vacancy-ordered double perovskite cesium tellurium bromide by DFT (r2SCAN) => hole mass (harmonic mean over directions) 1.719 m_e
ScAl$_{5}$N$_{6}$ (P31m) by DFT (PBEsol) => lowest optical phonon at the zone centre (negative if imaginary) 222.1 cm⁻¹, mean electronic relative permittivity 5.040, mean lattice thermal conductivity at 300 K 73.55 W/(m K), lattice thermal conductivity across the c axis at 300 K 69.88 W/(m K), lattice thermal conductivity along the c axis at 300 K 80.90 W/(m K), mean lattice thermal conductivity at 300 K with a single isotope of each element 73.59 W/(m K)
ordered Sc$_{0.2}$In$_{0.8}$N (I$\bar{4}$m2) by hybrid DFT (HSE06) => calculated band gap 1.13 eV
Y$_{2}$GaTe (R$\bar{3}$m) by DFT (PBEsol) => bulk modulus 65 GPa
Co$_{2}$NiAl (P4/mmm), at 12 GPa by revTPSS => density of states within about 0.2 eV of the Fermi level 1.017 states/eV per atom, mean Fermi velocity 2.006 10⁵ m/s, spin polarisation near the Fermi level -73.54 %, largest spin moment on one atom 1.356 μB
CdZn$_{5}$S$_{4}$Se$_{2}$ (P3m1), +2.25% shear strain between [0001] and [11-20] by DD-PBE0 => calculated band gap 2.63 eV
ordered Sn$_{0.4}$Si$_{0.2}$Ge$_{0.4}$ (R3m), at 2 GPa by HISS => volume 25.7 Å³/atom
RbAsF$_{4}$ (C2) by SevenNet-l3i5+D3(BJ) (machine-learned potential) => volume 19.0 Å³/atom
AlBNP (Pmm2), -1.2% uniaxial strain along [001] by DFT (LDA) => volume 10.8 Å³/atom
NbVAu2 (P4/mmm), +1.5% biaxial strain in the (110) plane, other dimensions held by HSE03 => lowest optical phonon at the zone centre (negative if imaginary) 62.27 cm⁻¹
RbMgTlF$_{4}$ (I4mm), on the lattice of KMgTlF4 by B3PW91 => calculated smallest direct gap 5.690 eV
Mg$_{3}$PtPd$_{2}$ (P4/mmm) by r²SCAN+rVV10 => calculated band gap 0.00 eV
MgCd3S2Se2 (R-3m) by hybrid DFT (HSE06) (remark: doubtful: it includes the strain energy of another functional's geometry) => formation energy -0.84 eV/atom
HfPdCuIn (F-43m) by DFT (PBEsol) => elastic constant C44 79.20 GPa, Poisson's ratio (Hill average) 0.371
RbLiCdSe$_{2}$ (I$\bar{4}$m2) by DFT (r2SCAN) => mean electronic relative permittivity 4.605, long-wavelength refractive index (mean over directions) 2.146, birefringence (extraordinary less ordinary index) -0.150
InGeTe$_{3}$ (P$\bar{3}$1m) by r²SCAN+D3(BJ) => calculated band gap 0.53 eV
GeSe$_{2}$O$_{8}$ (C2/m) by PBEsol+D3(BJ) => calculated band gap 2.65 eV
Zr$_{4}$CN$_{3}$ (R$\bar{3}$m), +3% shear strain between [0001] and [1-100] by DFT (PBEsol) (remark: without LO-TO splitting) => highest zone-center phonon frequency 614 cm-1
Cs3Li3Sb2 (R-3m) by MACE-MPA-0 (machine-learned potential) => elastic constant C44 8.18 GPa, Poisson's ratio (Hill average) 0.287, longitudinal speed of sound in a polycrystal 2.600 km/s, transverse speed of sound in a polycrystal 1.421 km/s, elastic Debye temperature 138.1 K
Na$_{3}$Ag$_{2}$AuCl$_{6}$ (C2/m) by DFT (LDA) => calculated smallest direct gap 3.138 eV
Sc8LiMg3 (Cm) by SevenNet-l3i5 (machine-learned potential) => formation energy 0.00 eV/atom
BaCu2GeS3Se (P1) by PET-MAD-S 1.6 (machine-learned potential) => formation energy -0.92 eV/atom
Na$_{3}$LiCu$_{4}$S$_{4}$ (C2/m) by DFT (r2SCAN) => formation energy -0.80 eV/atom
InGaSbP (Cm) by DFT (PBEsol) => formation energy -0.14 eV/atom
ordered GaAs$_{0.5}$Sb$_{0.5}$ (Cm) by PET-OMat-S (machine-learned potential) (remark: without LO-TO splitting) => highest zone-center phonon frequency 241 cm-1
Ni$_{2}$RhAl (P4/mmm), on the lattice of Pt2RhAl by DFT (r2SCAN) => mean distance to the nearest neighbour 2.709 Å, mean distance from the Ni site to its 12 nearest neighbours 2.728 Å
InGa$_{4}$As$_{2}$Sb$_{3}$ (R3m), +1.5% uniaxial strain along [0001], other dimensions held by DFT (r2SCAN) => density of states within about 0.2 eV of the Fermi level 0.023 states/eV per atom, energy relative to the unstrained cell 2.226 meV/atom, uniaxial stress, positive in tension 1.706 GPa
TiWPtAl3 (Amm2), -1% uniaxial strain along [010] by PET-MAD-S 1.6 (machine-learned potential) => volume 15.1 Å³/atom
Zr$_{2}$CuH$_{2}$ (I4/mmm), on the lattice of Zr2PdH2 by DFT (PBEsol) (remark: without LO-TO splitting) => highest zone-center phonon frequency 1135 cm-1
NbRh$_{2}$Al$_{3}$ (P4/mmm), +2% biaxial strain in the (001) plane, other dimensions held by r²SCAN+rVV10 => density of states within about 0.2 eV of the Fermi level 0.389 states/eV per atom, energy relative to the unstrained cell 15.04 meV/atom, mean in-plane stress, positive in tension 8.105 GPa
Pb$_{3}$GeSe$_{4}$ (P4/mmm) by hybrid DFT (HSE06) => volume 27.8 Å³/atom
Sc$_{2}$NiIr (Cmmm) by DFT (r2SCAN) => volume 16.2 Å³/atom